compound & symmetry & system & theory & result & measured \\
\hline
YHfONS & P3m1 & - & hybrid DFT (HSE06) & calculated band gap 2.85 eV & - \\
ZnBe3Se4 & Pmn21, no. 31 & carriers: holes & full matrix elements in PBEsol, on HSE06's bands & hole mobility from full matrix elements 160 cm²/(V s) & - \\
BaCu2Zn9 & I41/amd, no. 141 & - & anisotropic Eliashberg theory in r²SCAN & superconducting temperature by anisotropic Eliashberg theory in r2SCAN 0.1 K & - \\
Sc3Zr3TaN8 & P2/m & - & DFT (r2SCAN) & least plasma energy over polarisations 4.00 eV; ratio of the second-greatest to the greatest of the three principal plasma energies 0.93; share of sunlight that a flat surface absorbs 58 %; transmittance of daylight through a film 10 nm thick 82 %; plasmonic quality −ε1/ε2 at 633 nm 0.00; reflectance at 633 nm 9 % & - \\
CsRb3(SeH)2I2 & R-3m, no. 166 & - & hybrid DFT (HSE06) & calculated band gap 4.08 eV & - \\
LiAgGe & P63/mmc, no. 194 & spin-orbit: if heavy & isotropic Eliashberg theory in r²SCAN & superconducting temperature by isotropic Eliashberg theory in r2SCAN, with any correction for spin-orbit coupling 3.3 K & - \\
CdZn2Te3 & Cc, no. 9 & temperature: 600, bands: hse06, carriers: holes, doping: 19 & AMSET without the carriers' screening of phonons (r²SCAN's bands fitted to HSE06's, with spin-orbit coupling) & mobility of holes at 600 K by AMSET 30 cm²/(V s); mobility of holes at 600 K by AMSET along the second-best axis 29 cm²/(V s); share of polar phonons in the pure crystal's scattering of holes at 600 K 96 %; rate at which polar phonons scatter holes in the pure crystal at 600 K 106.6 per ps; mobility with 10¹⁹ holes per cm³ at 600 K by AMSET 25 cm²/(V s); conductivity with 10¹⁹ holes per cm³ at 600 K by AMSET 40 S/cm & - \\
Bi8TiF6 & P4/nmm & - & DFT (r2SCAN) & density 7.64 g/cm³; energy above competing phases 57 meV/atom; cohesive energy 3.51 eV/atom & - \\
NiAlSi & P42/mmc, no. 131 & - & DFT (r2SCAN) & volume 13.7 Å³/atom & - \\
Mn2GaCr3Se8 & R-3m, no. 166 & - & DFT (r2SCAN) & formation energy -0.84 eV/atom & - \\
Ru3Pt3Ga10 & P-4n2, no. 118 & - & Meep, on r²SCAN & wire-grid extinction ratio at 365 nm 43.7 dB; wire-grid transmittance at 365 nm 62 % & - \\
β-cristobalite SiO2 & I-42d, no. 122 & - & r²SCAN, of the electrons alone, at long wavelengths & birefringence 0.003; refractive index 1.460 & SiO2 (amorphous): refractive index 1.46 (glass); SiO2 (quartz, P3121): size of the birefringence 0.009 (approximate value) \\